DFT results

cubic FeBaO₃ [Pm3̄m], without spin polarization; r²SCAN; energy relative to the ferromagnetic start: 1757 meV per Fe atom
SnFe₃ [Fm3̄m], without spin polarization; r²SCAN; energy relative to the ferromagnetic start: 950.4 meV per Fe atom